HSE06 hybrid DFT run on Ba2Cd2Cu2O5 in C2/m, No. 12 finished: mean distance from the O site to its first shell of neighbours = 2.153 Å